DFT (PBEsol) run on aluminium nitride (No. 186), ordered alloy formed by replacing 1 out of every 8 Al atoms with Mn, wurtzite structure, neutral Al7MnN8 cell of symmetry P3m1 finished: mean a-axis lattice parameter in terms of the host cell = 3.134 Å, c_avg (host-cell basis) = 4.977 Å